Calculated properties

Within r2SCAN on r2SCAN+rVV10 geometries, the adsorbed product of the step La-O-H* + Hf(NMe2)4 → La-O-Hf(NMe2)3* + HNMe2 (earlier: LaCp3 binds at O-H and loses Cp as CpH, then H2O replaces the grafted group's Cp with OH, releasing CpH (twice)) on α-cristobalite SiO2(101) with 4.9 single silanols per nm² (coverage 0.61 per nm²) (remark: the product may have lower forms) is found to have an E_vac(with adsorbate) − E_vac(without adsorbate) of -0.99 eV.